Calculated properties

clean m-HfO2(001), N atom (bonded to 2 C and Si, and to Hf of the surface) of intact adsorbed SiMe2(NMe2)2, coverage 0.95 per nm²
functional: r²SCAN+rVV10
remark: the surface is metastable, as it has a lower form; a bond of the surface opens
N-C bond length (min): 1.49 Å
longest N–C bond: 1.50 Å
interatomic distance between bonded N and Si atoms: 1.84 Å
distance from adsorbate N to the bonded surface Hf atom: 2.32 Å
vertical position with respect to the top non-H surface atom prior to adsorption: 1.4 Å

ZrN (space group Fm-3m), Fe migration by the vacancy mechanism, on Zr's site, paired with a vacancy of Zr
functional: PBEsol on r²SCAN geometries
remark: not checked against measurements
Eb(solute–vacancy), with Eb > 0 for attraction: 0.06 eV